Computed values

## AsTeSe4 (C2/m)
vdW-DF-cx results
mass density: 5.91 g/cm3
ΔE vs. competing phases: 49 meV atom⁻¹
DOS at the Fermi level: 0.41 per eV per atom

## CdI2-type hafnium ditelluride
r²SCAN+rVV10 results
mass density: 7.78 g/cm3
ΔE vs. competing phases: -125 meV atom⁻¹
atomization energy per atom: 4.88 eV/atom
DOS at the Fermi level: 0.123 per eV per atom

## beta′-arsenic telluride
r²SCAN+rVV10 results
mass density: 6.18 g/cm3
ΔE vs. competing phases: 16 meV atom⁻¹
atomization energy per atom: 2.72 eV/atom
lab value: As2Te3 (C2/m): cohesive energy 2.64 eV per atom (heats of formation); As2Te3 (monoclinic, C2/m): density 6.25 g/cm³

## Sr2PtGa (R3m, no. 160)
r²SCAN results
mass density: 5.37 g/cm3
ΔE vs. competing phases: 6 meV atom⁻¹
atomization energy per atom: 3.77 eV/atom
DOS at the Fermi level: 0.84 per eV per atom

## cementite-type Pd3P
GGA-PBEsol results
mass density: 10.20 g/cm3
DOS at the Fermi level: 0.36 per eV per atom
lab value: density 10.275 g/cm³ (x-ray)

## Sr4SiP4 (P-43n, no. 218)
r²SCAN+rVV10 results
mass density: 3.50 g/cm3
ΔE vs. competing phases: -59 meV atom⁻¹
atomization energy per atom: 4.21 eV/atom

## ScHfSbO6 (P312)
r²SCAN results
mass density: 6.72 g/cm3
ΔE vs. competing phases: 120 meV atom⁻¹
atomization energy per atom: 6.18 eV/atom

## Cu3TaTe2Se2 (Cmm2)
r²SCAN+rVV10 results
mass density: 6.81 g/cm3
ΔE vs. competing phases: 2 meV atom⁻¹
atomization energy per atom: 4.32 eV/atom

## Ti3AlN (Pm-3m)
GGA-PBEsol results
mass density: 4.49 g/cm3
ΔE vs. competing phases: 32 meV atom⁻¹
DOS at the Fermi level: 0.78 per eV per atom

## LaAu2 (P6/mmm, no. 191), treated as non-magnetic
r²SCAN results
mass density: 12.15 g/cm3
atomization energy per atom: 4.46 eV/atom
DOS at the Fermi level: 0.723 per eV per atom

## HfV2O6 (Pbcn, no. 60)
r²SCAN+U results
mass density: 6.81 g/cm3
ΔE vs. competing phases: 18 meV atom⁻¹

## Mn2FeSbO6 (P21/c)
r²SCAN+U results
mass density: 5.88 g/cm3
ΔE vs. competing phases: 40 meV atom⁻¹
lab value: Mn2FeSbO6 (ilmenite type, R-3): density 5.63 g/cm³

## KLiHgTe2 (I-4m2, no. 119)
r²SCAN+rVV10 results
mass density: 5.48 g/cm3
ΔE vs. competing phases: -17 meV atom⁻¹
atomization energy per atom: 2.51 eV/atom

## Ni3GeH (Pm-3m, no. 221)
r²SCAN+rVV10 results
mass density: 9.01 g/cm3
ΔE vs. competing phases: 21 meV atom⁻¹
atomization energy per atom: 4.43 eV/atom
DOS at the Fermi level: 0.72 per eV per atom

## Ag2MgSiTe4 (I-42m, no. 121)
r²SCAN+rVV10 results
mass density: 5.25 g/cm3
ΔE vs. competing phases: 30 meV atom⁻¹
atomization energy per atom: 3.17 eV/atom

## Hf4TiN5 (R-3m)
r²SCAN results
mass density: 12.35 g/cm3
ΔE vs. competing phases: 43 meV atom⁻¹
atomization energy per atom: 7.34 eV/atom
DOS at the Fermi level: 0.33 per eV per atom

## Zr2CAs (P63/mmc, no. 194)
GGA-PBEsol results
mass density: 6.99 g/cm3
ΔE vs. competing phases: 16 meV atom⁻¹
DOS at the Fermi level: 0.72 per eV per atom

## CoNi8 (I4/mmm, no. 139)
r²SCAN results
mass density: 9.27 g/cm3
ΔE vs. competing phases: -1 meV atom⁻¹
atomization energy per atom: 4.67 eV/atom
DOS at the Fermi level: 0.82 per eV per atom

## Cs2HfS3 (Cmcm, no. 63)
r²SCAN+rVV10 results
mass density: 4.57 g/cm3
ΔE vs. competing phases: -85 meV atom⁻¹
atomization energy per atom: 4.70 eV/atom

## Sr2Ga3Sn (P3m1, no. 156)
r²SCAN results
mass density: 5.12 g/cm3
ΔE vs. competing phases: 19 meV atom⁻¹
atomization energy per atom: 3.17 eV/atom
DOS at the Fermi level: 0.25 per eV per atom

## A15 Zr3Sn
r²SCAN results
mass density: 7.28 g/cm3
ΔE vs. competing phases: 24 meV atom⁻¹
atomization energy per atom: 5.48 eV/atom
DOS at the Fermi level: 1.00 per eV per atom

## rutile-type zirconia (P42/mnm, no. 136)
r²SCAN results
mass density: 5.30 g/cm3
ΔE vs. competing phases: 62 meV atom⁻¹
atomization energy per atom: 7.47 eV/atom
lab value: ZrO2 (phase not stated): density 5.8 g/cm³ (fused material), cohesive energy 7.573 eV per atom (heats of formation)

## Li3Zn (I4/mmm, no. 139)
r²SCAN+rVV10 results
mass density: 2.21 g/cm3
ΔE vs. competing phases: 32 meV atom⁻¹
atomization energy per atom: 1.70 eV/atom
DOS at the Fermi level: 0.36 per eV per atom

## B2 ScRh (Pm-3m, no. 221)
r²SCAN results
mass density: 7.42 g/cm3
ΔE vs. competing phases: -132 meV atom⁻¹
atomization energy per atom: 5.81 eV/atom
DOS at the Fermi level: 0.27 per eV per atom

## PtAu (P4/mmm, no. 123)
r²SCAN results
mass density: 19.93 g/cm3
ΔE vs. competing phases: 77 meV atom⁻¹
atomization energy per atom: 4.47 eV/atom
DOS at the Fermi level: 0.68 per eV per atom

## Mg2MnTiO5 (Ima2, no. 46)
r²SCAN+U results
mass density: 3.74 g/cm3
ΔE vs. competing phases: 111 meV atom⁻¹

## SrInAs (P4/nmm, no. 129)
r²SCAN+rVV10 results
mass density: 5.09 g/cm3
ΔE vs. competing phases: 70 meV atom⁻¹
atomization energy per atom: 3.44 eV/atom
DOS at the Fermi level: 0.25 per eV per atom

## ZrAuCd (P63/mmc, no. 194)
r²SCAN results
mass density: 11.17 g/cm3
ΔE vs. competing phases: -47 meV atom⁻¹
atomization energy per atom: 3.85 eV/atom
DOS at the Fermi level: 0.49 per eV per atom

## In3SbSe6 (C2/m, no. 12)
r²SCAN+rVV10 results
mass density: 5.60 g/cm3
ΔE vs. competing phases: 37 meV atom⁻¹
atomization energy per atom: 3.24 eV/atom

## TiVS3 (R-3)
r²SCAN results
mass density: 3.63 g/cm3
ΔE vs. competing phases: -7 meV atom⁻¹
atomization energy per atom: 5.12 eV/atom

## Ti6ON2 (P-31m)
r²SCAN results
mass density: 5.03 g/cm3
ΔE vs. competing phases: 41 meV atom⁻¹
atomization energy per atom: 6.10 eV/atom
DOS at the Fermi level: 0.77 per eV per atom

## Pd12Cu6Sb (R-3, no. 148)
r²SCAN+rVV10 results
mass density: 11.10 g/cm3
ΔE vs. competing phases: 33 meV atom⁻¹
atomization energy per atom: 4.41 eV/atom
DOS at the Fermi level: 0.60 per eV per atom